Q: What does PBEsol give for FeSi-type PdAl (+1.5% shear, axes [110] and [001])?
A: The average DOS within approximately ±0.2 eV of the Fermi level is 0.265 states/eV per atom, the E_strained − E_unstrained is 0.718 meV atom⁻¹ and the tangential stress is 1.085 GPa.

Task: estimate the MS-B86bl result for TiPd₂Sb in P4/mmm, tetragonal.
Answer: average DOS within approximately ±0.2 eV of the Fermi level 0.514 states/eV per atom and average Fermi velocity 3.494 10⁵ m/s

Task: estimate the vdW-DF3-opt1 result for Y₂FeZnC in P4/mmm, tetragonal ([110] axis strained uniaxially by +1.2%).
Answer: average DOS within approximately ±0.2 eV of the Fermi level 0.418 states/eV per atom, E_strained − E_unstrained 0.735 meV atom⁻¹ and uniaxial stress σ (positive in tension) 1.305 GPa

Q: What does PBEsol give for CoPd₃ in P4/mmm, tetragonal (-2% (001) biaxial strain)?
A: The average DOS within approximately ±0.2 eV of the Fermi level is 0.970 states/eV per atom, the average Fermi velocity is 3.827 10⁵ m/s, the spin polarization near the Fermi level is -49.20 %, the maximum spin magnetic moment on a single atom is 2.022 μB, the E_strained − E_unstrained is 7.621 meV atom⁻¹ and the average in-plane normal stress (+ tensile, − compressive) is -5.071 GPa.
Experiment gives unstrained CoPd3 (phase not stated) an ordered moment of 2 μB (for Co, neutron diffraction).